Simulation summary

Li1 Mo1 S2 [P$\bar{1}$], mobile holes (h⁺); r²SCAN + SOC (remark: The undoped crystal's own electrons and holes change the coefficient by 10 μV/K or more up to 10¹⁹ per cm³ at 900 K, and the second set's often at heavier doping and lower temperature too. Those values hang on the gap, and on giving electrons and holes the same relaxation time. r2SCAN usually makes a gap too narrow. HSE06 gives these bands a gap of 1.59 eV); thermopower at 300 K for a doping level of 1e+18 cm⁻³ 742 μV/K; thermopower at 300 K for a doping level of 1e+19 cm⁻³ 544 μV/K; thermopower at 300 K for a doping level of 1e+20 cm⁻³ 346 μV/K; thermopower at 300 K for a doping level of 1e+21 cm⁻³ 150 μV/K
wurtzite magnesium selenide [P6$_3$mc], 300 K; r²SCAN+rVV10; third- to second-order force ratio F$_3$/F$_2$ in percent at classical thermal displacements 21; Γ$_{4ph}$ as a percentage of Γ$_{total}$ for heat-carrying phonons 19; Wigner coherence term as a percentage of total κ$_L$ 0.00
Al1 Ga2 N3 [Imm2]; r2SCAN meta-GGA; percent expansion of the a axis for 1% volume expansion 0.33; Δb/b (%) per 1% ΔV/V 0.33; percent expansion of the c axis for 1% volume expansion 0.34
hafnia [P4$_2$/nmc], conduction-band electrons; r²SCAN + SOC; thermopower at 600 K for a doping level of 1e+18 cm⁻³ -645 μV/K; thermopower at 600 K for a doping level of 1e+19 cm⁻³ -447 μV/K; thermopower at 600 K for a doping level of 1e+20 cm⁻³ -256 μV/K; thermopower at 600 K for a doping level of 1e+21 cm⁻³ -116 μV/K
Ga4Cr2O9 [P-3c1], at 300 K; r²SCAN+U; lattice contribution to the thermal conductivity parallel to a 14 W m⁻¹ K⁻¹; κ$_L$ along b 14 W m⁻¹ K⁻¹; phonon thermal conductivity parallel to c 15 W m⁻¹ K⁻¹
Ag2 Ge1 Mn2 S6 [C2/m]; HSE06 hybrid DFT; high-frequency dielectric constant 10.4; refractive index (RI) 3.23; optical birefringence 0.796; optical reflectivity at photon energies below E$_g$ 0.277; electronic contribution to the polarizability 38.9 Å³ per formula unit
As2 Mg1 [I4$_1$22]; r2SCAN meta-GGA; √⟨u²⟩ per Cartesian component for Mg at 0 K 0.063 Å; √⟨u²⟩ per Cartesian component for As at 0 K 0.044 Å
As2 Ge1 Se4 [R$\bar{3}$m]; r²SCAN + SOC (remark: The undoped crystal's own electrons and holes change the coefficient by 10 μV/K or more up to 10¹⁸ per cm³ at 600 K and up to 10¹⁹ at 900 K, and the second set's often at heavier doping and lower temperature too. Those values hang on the gap, and on giving electrons and holes the same relaxation time. r2SCAN usually makes a gap too narrow. HSE06 gives these bands a gap of 0.75 eV); intrinsic a-axis conductivity per unit relaxation time (σ$_a$/τ) at T = 300 K 7.6e-05 ×10¹⁸ per Ω m s; intrinsic a-axis conductivity per unit relaxation time (σ$_a$/τ) at T = 600 K 0.066 ×10¹⁸ per Ω m s; intrinsic a-axis conductivity per unit relaxation time (σ$_a$/τ) at T = 900 K 0.82 ×10¹⁸ per Ω m s; σ$_c$/τ (undoped, 300 K) 4.5e-05 ×10¹⁸ per Ω m s; σ$_c$/τ (undoped, 600 K) 0.037 ×10¹⁸ per Ω m s; σ$_c$/τ (undoped, 900 K) 0.44 ×10¹⁸ per Ω m s
CsVO2(SeO3) [P21]; r2SCAN meta-GGA; Frohlich constant for electrons 11.5; hole–LO-phonon Fröhlich coupling α$_h$ 12.5; average longitudinal optical (LO) phonon energy 40 meV
Ge2 La6 Ni1 S14 [P3]; r2SCAN meta-GGA; rms displacement of S along c at 298 K 0.097 Å; S RMS displacement ⊥ c at 298 K 0.096 Å
ordered Sb$_2$Se$_{1.5}$S$_{1.5}$ [Pmc2$_1$]; r²SCAN+rVV10; cell volume per atom 25.9 Å³/atom
B1 K1 Li2 O3 [Pnma]; r2SCAN meta-GGA; Frohlich constant for electrons 4.67; E$_b$ (electron polaron) 203 meV; m*$_{pol}$ (electron) 1.9 m_0; hole–LO-phonon Fröhlich coupling α$_h$ 21.2; average longitudinal optical (LO) phonon energy 41 meV